First-principles data

| crystal | space group | functional | result |
|---|---|---|---|
| Ge1 Ni4 P3 Sr2 | P-4m2, No. 115 | r²SCAN | bulk resistivity times mean free path along the axis where the product is largest 21.6 ×10⁻¹⁶ Ω m² |
| Al1 Rh2 Ti1 | I4/mmm, No. 139 | r²SCAN | formation energy from the elements -1.08 eV/atom |
| Co7 Ni1 | Fm-3m, No. 225 | r²SCAN | L* value 83; redness (a*) 2; colour coordinate b* 5; chroma in the CIE L*a*b* colour space 5 |
| CuC3N3H4Br | P-1, No. 2 | HSE | calculated minimum vertical gap between the valence and conduction bands 3.94 eV; calculated electronic band gap Eg with SOC included 3.87 eV |